Computed values

Calculations on a neutral barium vacancy in BaPt2Ga2 (No. 129) (simulation box of 30 atoms) with BEEF-vdW yield a density of states within about 0.4 eV of the Fermi level of 0.516 states/eV per atom.
With LDA, we obtain for In3AlAs2Sb2 (No. 156) (remark: doubtful: it includes the strain energy of another functional's geometry) a formation energy of -0.1 eV per atom.
With PBEsol, we obtain for a sulfur dopant on a fluorine site in PdNF (No. 2) (substitution level 1/12) a density of states within about 0.4 eV of the Fermi level of 0.282 states/eV per atom.
With GW (G0W0@r2SCAN), we obtain for Cd3O2S (No. 9) (remark: doubtful: the k-mesh, or the interpolation on it, may be too coarse) a calculated widest gap near the Fermi level of 0.314 eV and a calculated gap between filled and empty levels of 0.314 eV.
With r²SCAN, we obtain for Pd substituting for Pb in rock-salt PbTe (Fm-3m) (1 in 16) a substitution energy of 1.9 eV.
Calculations on a (110)-oriented MgHf3N surface (No. 63) (d_slab = 6.3 Å) with HSE06 yield a density of states within about 0.2 eV of the Fermi level of 0.761 states/eV per atom.
With PBEsol, we obtain for the (110) surface of VB (I41/amd) (4.2 Å film) a surface energy of 3.7 J/m².
With r²SCAN, we obtain for HoPd2Si2 (No. 139) a density of states within about 0.2 eV of the Fermi level of 0.696 states/eV per atom, a spin polarisation near the Fermi level of -34.35 % and a largest spin moment on one atom of 3.921 μB. Experimentally, it has an ordered moment of 7.7 μB (for Ho).
Calculations on the (110) surface of BeSiSb2 (I-42d) (12.3 Å film) with LDA (remark: doubtful: the gap is so narrow that the bands may be crossed or inverted) yield a calculated smallest direct gap of 0.759 eV.
With PBEsol, we obtain for HfIrAl2 (Cmcm) a lowest optical phonon at the zone centre (negative if imaginary) of 80.00 cm⁻¹.
With HSE06, we obtain for an iodine dopant on a bromine site (4-fold site) in RbBr2Cl (No. 2) (substitution level 1/12) (remark: doubtful: it includes the strain energy of another functional's geometry) a substitution energy of -0.2 eV.
With HISS, we obtain for the (10-10) surface of Ca3MnGa3Ge2 (P-62m) (18.1 Å film) a calculated band gap of 0.0 eV.